BaZnS$_2$ (space group No. 62) was studied in r2SCAN, where its density ρ equals 4.45 g/cm^3, its energy relative to the most stable decomposition products equals 31 meV per atom and its cohesive energy equals 4.03 eV/atom.
BaCuSn$_2$ (space group No. 63) was studied in r2SCAN, where its density ρ equals 6.64 g/cm^3, its energy relative to the most stable decomposition products equals 25 meV per atom, its cohesive energy equals 3.61 eV/atom and its D(E$_F$) equals 0.44 per eV per atom.
Within r2SCAN, Ta6Nb5 (space group C2/m) is found to have a density ρ of 12.99 g/cm^3, an energy relative to the most stable decomposition products of 5 meV per atom, a cohesive energy of 7.22 eV/atom and a D(E$_F$) of 1.27 per eV per atom.
CuPt$_2$Se$_4$ (space group No. 227) was studied in r2SCAN+rVV10, where its density ρ equals 9.01 g/cm^3, its energy relative to the most stable decomposition products equals 45 meV per atom, its cohesive energy equals 4.22 eV/atom and its D(E$_F$) equals 0.56 per eV per atom.
Within r2SCAN+rVV10, PbCl$_2$ (space group No. 225) is found to have a density ρ of 5.48 g/cm^3, an energy relative to the most stable decomposition products of 34 meV per atom and a cohesive energy of 3.34 eV/atom. In the lab, PbCl2 (Pnma) shows a density of 5.85 g/cm³ (293 K) and a cohesive energy of 2.74 eV per atom (heats of formation).
Within r2SCAN, Sc$_2$BiSe (space group No. 166) is found to have a density ρ of 6.66 g/cm^3, an energy relative to the most stable decomposition products of 53 meV per atom, a cohesive energy of 4.51 eV/atom and a D(E$_F$) of 0.52 per eV per atom.
RbC$_3$O$_3$ (space group No. 12) was studied in r2SCAN, where its density ρ equals 2.88 g/cm^3, its energy relative to the most stable decomposition products equals 264 meV per atom and its cohesive energy equals 5.60 eV/atom.
Within r2SCAN, Ga3AlN4 (space group Cm) is found to have a density ρ of 5.43 g/cm^3, an energy relative to the most stable decomposition products of 4 meV per atom and a cohesive energy of 4.78 eV/atom.
Within r2SCAN+rVV10, Ta$_5$W$_3$ (space group No. 123) is found to have a density ρ of 17.82 g/cm^3, an energy relative to the most stable decomposition products of 1 meV per atom, a cohesive energy of 8.45 eV/atom and a D(E$_F$) of 0.85 per eV per atom.
Ti$_3$GaN (space group No. 221) was studied in r2SCAN, where its density ρ equals 5.51 g/cm^3, its energy relative to the most stable decomposition products equals 111 meV per atom, its cohesive energy equals 5.40 eV/atom and its D(E$_F$) equals 0.82 per eV per atom.
Within r2SCAN, Ni$_2$ZrGe (space group No. 194) is found to have a density ρ of 8.20 g/cm^3, an energy relative to the most stable decomposition products of 32 meV per atom, a cohesive energy of 5.36 eV/atom and a D(E$_F$) of 0.64 per eV per atom.
Within r2SCAN, V$_9$Zn (space group No. 65) is found to have a density ρ of 6.53 g/cm^3, an energy relative to the most stable decomposition products of 7 meV per atom, a cohesive energy of 4.36 eV/atom and a D(E$_F$) of 1.40 per eV per atom.
AgMgGaSe3 (space group I-42d) was studied in r2SCAN+rVV10, where its density ρ equals 4.87 g/cm^3, its energy relative to the most stable decomposition products equals 19 meV per atom and its cohesive energy equals 3.50 eV/atom.
Ho$_5$Ni$_2$Bi (space group No. 140) was studied in r2SCAN, where its density ρ equals 9.88 g/cm^3, its energy relative to the most stable decomposition products equals 17 meV per atom and its D(E$_F$) equals 0.79 per eV per atom.
Within r2SCAN+rVV10, Pt$_2$Te$_3$ (space group No. 166) is found to have a density ρ of 10.70 g/cm^3, an energy relative to the most stable decomposition products of -2 meV per atom, a cohesive energy of 4.37 eV/atom and a D(E$_F$) of 0.26 per eV per atom.
Ni$_3$Sn (space group No. 59) was studied in r2SCAN, where its density ρ equals 9.72 g/cm^3, its energy relative to the most stable decomposition products equals 13 meV per atom and its D(E$_F$) equals 0.57 per eV per atom.